DFT results

NbW₃Mo₆ (Amm2) was studied in r2SCAN+SOC (remark: doubtful: it includes the strain energy of another functional's geometry), where its formation energy equals -0.04 eV/atom.
ScZn3AlO6 (R3m) was studied in PBEsol, where its formation energy equals -2.31 eV/atom.
Ti₂AlC (R3̄m) was studied in OFR2, where its formation energy equals -0.76 eV/atom.
VGeSb (I4mm) was studied in LDA, where its formation energy equals -0.07 eV/atom.
Y₂Zn₃Al (Cm) was studied in PET-OMAD-S (machine-learned potential), where its formation energy equals -0.46 eV/atom.
Within LDA, Mg₂Bi₂S₄IBr (Cm) is found to have a formation energy of -1.01 eV/atom.
Within PBEsol, LaCd₃Al₂ (P6/mmm) is found to have a formation energy of -0.18 eV/atom.
Sc2MoAl5 (I4mm) was studied in AM05 (remark: doubtful: it includes the strain energy of another functional's geometry), where its formation energy equals -0.32 eV/atom.
LiCu₂Si (Fm3̄m) was studied in PBEsol, where its formation energy equals -0.25 eV/atom.
ZnZr3Ti2 (P4/mmm) was studied in r2SCAN+SOC, where its formation energy equals -0.05 eV/atom.
Within rev-vdW-DF2, Na2CdSiS3Te (Cm) (remark: doubtful: it includes the strain energy of another functional's geometry) is found to have a formation energy of -0.83 eV/atom.
LiAuO₂ (C2/m) was studied in RPA@r2SCAN, where its formation energy equals -0.89 eV/atom.